Simulation summary

r2SCAN+U gives Gd₃TiO₆ (#148) a volume of 14.4 Å³ per atom. DFT-r2SCAN predicts that Y₈MnFe₄Sc₃O₂₄ (#9) has a magnetic moment of 0.00 μB per atom.